DFT results

Crystal	Space group	Theory	Lightness (L*)	CIELAB a* (+ red, − green)	CIELAB yellow-blue coordinate b*	C*_ab
RhPdZnAl	P4mm	r2SCAN meta-GGA	76	-1	6	6
HfZnGa	P-6m2, No. 187	r2SCAN meta-GGA	75	-1	4	4